Within r2SCAN+rVV10 with HSE06 band edges, the BiITe/PtSe2 vdW heterojunction (remark: this method failed a lab check: barrier for holes) is found to have a ΔE_v (PtSe2 relative to BiITe) of -0.062 eV.
the BiTeCl/phosphorene vdW heterojunction was studied in r2SCAN+rVV10 with HSE06 band edges (remark: unreliable, as it has next to no gap; this method failed a lab check: barrier for holes), where its ΔE_v (phosphorene relative to BiTeCl) equals 1.762 eV.